Calculated properties

crystal, symmetry, case, theory, remark, dipole moment per step-edge period μ_step (positive for a work function decrease) [D]
ruthenium aluminide, Pm-3m, "[1-10] step on the (110) surface, unreconstructed single-layer step, vicinal (4 4 -1) surface, terrace width 11.9 Å, second most stable edge termination in PBEsol at mid-range chemical potentials, lowest-coordinated atom Ru (CN 7), deficit of 0.5 Al atoms per period relative to bulk and terraces", DFT (PBEsol), "rough, as it depends on the slab's thickness; such dipoles came out smaller than the few measured ones", -0.007
tungsten disilicide, -, "[1-10] step on the (110) surface, C11b structure, unreconstructed, one layer high, from the vicinal (2 2 -1) surface with terraces 15.6 Å wide, second lowest-energy edge termination in PBEsol at midway chemical potentials, whose least coordinated atom is Si with 5 neighbours, stoichiometric", DFT (PBEsol), such dipoles came out smaller than the few measured ones, -0.215
Al3Sc, -, "open step along [11-2] on the (111) surface, L12 structure, unreconstructed, one layer high, from the vicinal (243) surface with terraces 8.6 Å wide, lowest-energy edge termination in PBEsol at midway chemical potentials, whose least coordinated atom is Sc with 6 neighbours, with 0.33 more Sc atoms per period than the crystal and its terraces would have", RPBE on rescaled PBEsol geometries, such dipoles came out smaller than the few measured ones, 1.382
titanium nitride, Fm-3m, "densely packed B-step with triangular microfacets on the N termination of the (111) surface, 1 ML step without reconstruction, from vicinal (221) (w_terrace = 8.6 Å), 2nd most stable step-edge termination at mid-range μ in PBEsol, CN_min = 2 (N), ΔN_N = +0.33 per period referenced to bulk and terraces", DFT (PBEsol), such dipoles came out smaller than the few measured ones, -0.177
Rh, Fm-3m, "open step along [11-2] on the (111) surface, unreconstructed, one layer high, from the vicinal (354) surface with terraces 10.7 Å wide", DFT (PBEsol), such dipoles came out smaller than the few measured ones, 0.369
nickel disilicide, -, "type A step (close-packed edge, {100}-type riser) between (111) terraces, C1 (fluorite), unreconstructed, vicinal plane: (223), terrace: 15.4 Å wide with a complete Si-Ni-Si top layer, step: one layer high and stoichiometric, edge: most stable in PBEsol at the centre of the chemical potential window, lowest coordination number: 5 (silicon)", r²SCAN+rVV10 on rescaled PBEsol geometries, such dipoles came out smaller than the few measured ones, -0.327
molybdenum, Im-3m, "[001] step on the (110) surface, no reconstruction, monolayer-high, from the (310) vicinal surface with 4.4 Å wide terraces", RPBE on rescaled PBEsol geometries, such dipoles came out smaller than the few measured ones, 0.289